Simulation summary

GeSiO3, nanosheet, in the GeTiO3 lattice
functional: GGA-PBEsol
ionization potential (IP): 5.65 eV

GeSSe, nanosheet
functional: GGA-PBEsol
remark: doubtful
ionization potential (IP): 5.95 eV

ZrNBr, sheet
functional: RPBE
ionization potential (IP): 6.30 eV

Nb2MoWS8, nanosheet
functional: DFT-LDA
ionization potential (IP): 6.16 eV

tungsten diselenide, nanosheet, in the WS2 lattice
functional: GGA-PBEsol
ionization potential (IP): 5.01 eV

cadmium chloride, nanosheet
functional: GGA-PBEsol
ionization potential (IP): 7.95 eV

germanium selenide, nanosheet, isotropic in-plane strain of -1%
functional: GGA-PBE
remark: doubtful
ionization potential (IP): 5.59 eV

TiSSe, nanosheet
functional: GGA-PBEsol
remark: doubtful
ionization potential (IP): 6.22 eV

BiSb3Te6, sheet, +1% biaxial strain in its plane
functional: PBE+D3(BJ)
ionization potential (IP): 5.16 eV

As2S3, sheet
functional: DFT-LDA
ionization potential (IP): 5.54 eV

ScGe2SbS5, nanosheet
functional: PBEsol+SOC
remark: doubtful
ionization potential (IP): 6.40 eV

WMoS4, nanosheet, isotropic in-plane strain of -1.5%
functional: HSE06@PBE
ionization potential (IP): 5.95 eV

vanadium disulfide, nanosheet, isotropic in-plane strain of +2%
functional: r²SCAN
ionization potential (IP): 6.29 eV

TlGaTe2, sheet
functional: HSE
remark: doubtful
ionization potential (IP): 5.58 eV

W2S3Se, nanosheet
functional: GGA-PBE
remark: doubtful
ionization potential (IP): 5.71 eV

Mg2SnBr6, sheet
functional: HSE06@PBE
ionization potential (IP): 6.94 eV

TlGaSSe, sheet
functional: SCAN
remark: doubtful
ionization potential (IP): 5.70 eV

PtZrSSe3, nanosheet, isotropic in-plane strain of +1.5%
functional: HSE06@PBE
remark: doubtful
ionization potential (IP): 5.97 eV

tin disulfide, nanosheet, isotropic in-plane strain of +1.5%
functional: PBE+D3(BJ)
ionization potential (IP): 6.86 eV

MoSTe, nanosheet, uniaxial Δa/a_0 = -1%, with a the shortest lattice vector
functional: PBEsol+D3(BJ)
remark: doubtful
ionization potential (IP): 6.02 eV

gallium selenide, nanosheet, in-plane uniaxial ε = +1.5%, ⊥ shortest lattice translation
functional: r²SCAN+D3(BJ)-ATM
ionization potential (IP): 6.02 eV

SnSe, sheet, +1.5% biaxial strain in its plane
functional: GGA-PBE
ionization potential (IP): 4.42 eV

indium monoselenide, nanosheet, isotropic in-plane strain of -0.75%
functional: GGA-PBE
ionization potential (IP): 5.99 eV

Bi2InSbTe6, sheet
functional: GGA-PBE
remark: doubtful
ionization potential (IP): 5.25 eV